Q: What does r2SCAN give for Si substituting for Hf near the interface of orthorhombic-phase Hf0.5Zr0.5O2(100) on amorphous SiO2 (depth 4.5 Å in o-Hf0.5Zr0.5O2 (from interface 1), 7-fold O-coordinated site) (remark: one site in one model; the same calculation in HSE06 missed its lab check)?
A: The transition level above valence band of orthorhombic Hf0.5Zr0.5O2 (0/-2) is 4.17 eV.

Q: What does TASK give for a V_O–2F complex near the o-Hf0.5Zr0.5O2(100)/a-Al2O3 interface (0.0 Å from interface 1 on the amorphous Al2O3 side) (remark: one site in one model; the glass itself may hold the carrier; includes a wider rearrangement of the stack; involves a charge at which the stack's own anions bond to each other; the same calculation in HSE06 missed its lab check)?
A: The transition level above valence band of orthorhombic Hf0.5Zr0.5O2 (+2/0) is 0.66 eV.